PdCo3 [Imm2] by WC (remark: doubtful: it includes the strain energy of another functional's geometry) -> ΔE_f 0.09 eV atom⁻¹
Cd5MgSeTe5 [P3m1] by LDA -> ΔE_f -0.44 eV atom⁻¹
Al6CuNi2Pt3 [Cmmm] by AM05 (remark: doubtful: it includes the strain energy of another functional's geometry) -> ΔE_f -0.74 eV atom⁻¹
NbTiO4 [I-4m2] by SCAN (remark: doubtful: it includes the strain energy of another functional's geometry) -> ΔE_f -3.10 eV atom⁻¹
Ni2Fe7 [P-3m1] by SOGGA11 -> ΔE_f 0.03 eV atom⁻¹
CoInSb [F-43m] by SevenNet-0 (machine-learned potential) -> ΔE_f -0.07 eV atom⁻¹
ZnBeTe2 [Pm], Pm order with 58% unlike pairs by r²SCAN -> ΔE_f -0.50 eV atom⁻¹
In4Co6BiAu [P3m1] by MACE-MPA-0 (machine-learned potential) -> ΔE_f 0.23 eV atom⁻¹
CoW [Pmma] by PBEsol -> ΔE_f 0.01 eV atom⁻¹
84R-SiC [R3m] by PBEsol+D3(BJ) (remark: doubtful: it includes the strain energy of another functional's geometry) -> ΔE_f -0.31 eV atom⁻¹ [lab value: SiC (cubic, F-43m): formation enthalpy = -66.9 kJ/mol, or -0.347 eV/atom (298 K)]
Pb2SiS4 (lead thiosilicate) [Ama2] by HSE06 (remark: doubtful: it includes the strain energy of another functional's geometry) -> ΔE_f -0.65 eV atom⁻¹
Sr2ZrNbO6 [C2/m] by optB88-vdW (remark: doubtful: it includes the strain energy of another functional's geometry) -> ΔE_f -3.35 eV atom⁻¹
ZnCdMg2S4 [P3m1], P3m1 order with 10% unlike pairs by PBEsol+D3(BJ) (remark: doubtful: it includes the strain energy of another functional's geometry) -> ΔE_f -1.13 eV atom⁻¹
VZrSb [I4/mmm] by HSE06 -> ΔE_f -0.62 eV atom⁻¹
Mo2PbSrO8 [I-4] by r²SCAN -> ΔE_f -2.42 eV atom⁻¹
Al2Fe2Si [P-3m1] by RPA@PBEsol (remark: doubtful: it includes the strain energy of another functional's geometry) -> ΔE_f -0.22 eV atom⁻¹
TiZrSe6 [P-1] by r²SCAN (remark: doubtful: it includes the strain energy of another functional's geometry) -> ΔE_f -1.08 eV atom⁻¹
Sn4AgPd [P4/mmm] by r2SCAN+SOC -> ΔE_f -0.10 eV atom⁻¹
Hg3CdTe4 [I-42m] by vdW-DF3-opt1 -> ΔE_f -0.14 eV atom⁻¹
InCuSb [I4mm] by r2SCAN+SOC -> ΔE_f 0.20 eV atom⁻¹
Ta5B6 [Cmmm] by PBEsol -> ΔE_f -0.84 eV atom⁻¹
FeNi5Al2 [I4/mmm] by PET-OMat-S (machine-learned potential) -> ΔE_f -0.37 eV atom⁻¹
Bi2LaLi2Na [P-3m1] by HSE06 -> ΔE_f -0.85 eV atom⁻¹
AlInMgSe4 [I-4] by SevenNet-0 (machine-learned potential) -> ΔE_f -0.88 eV atom⁻¹
InMgH5 [Immm] by r²SCAN -> ΔE_f 0.11 eV atom⁻¹
Ni5Pt2Fe2Mn [P4mm] by optB88-vdW (remark: doubtful: it includes the strain energy of another functional's geometry) -> ΔE_f -0.02 eV atom⁻¹
LiBa2CuSb2 [P-6m2] by HSE06 -> ΔE_f -0.98 eV atom⁻¹
LaLuO3 (lanthanum lutetium oxide) [P3m1] by revTPSS (remark: doubtful: it includes the strain energy of another functional's geometry) -> ΔE_f -3.48 eV atom⁻¹
AlIn5As4Sb2 [P3m1] by PET-OMAD-S (machine-learned potential) -> ΔE_f -0.15 eV atom⁻¹
SnCr3 [Pm-3n] by SevenNet-0 (machine-learned potential) -> ΔE_f 0.12 eV atom⁻¹
NbVN2 [Fdd2] by PET-OMat-S (machine-learned potential) -> ΔE_f -1.13 eV atom⁻¹
Yb4As2O [I4/mmm] by MACE-MPA-0 (machine-learned potential) -> ΔE_f -1.89 eV atom⁻¹